Computed values

Compound, Symmetry, Functional, Formation energy [eV per atom], observed
Ca3Ga2TiO8, Pc, r2SCAN, -2.9, -
Cs2S3O6, C2/c, r²SCAN+rVV10, -1.7, -
magnesium bromide, Fd-3m, r²SCAN+rVV10, -1.7, "MgBr2 (hexagonal, P-3m1): formation enthalpy = -524.3 kJ/mol (298 K)"
NaBaBN2, P4/nmm, r2SCAN, -1.0, -